First-principles data

BaBi5 intermetallic in Immm by r2SCAN+rVV10 -> permittivity at 633 nm (ε1) -13, permittivity at 633 nm (ε2) 20
Mn2FeGa intermetallic in Fm-3m by DFT (r2SCAN) -> permittivity at 633 nm (ε1) -0.81, permittivity at 633 nm (ε2) 18
Y3Pt4Ga2 in C2/m by DFT (r2SCAN) -> permittivity at 633 nm (ε1) -4.7, permittivity at 633 nm (ε2) 12
Rh2NiGa intermetallic in Fm-3m by DFT (r2SCAN) -> permittivity at 633 nm (ε1) -4.7, permittivity at 633 nm (ε2) 38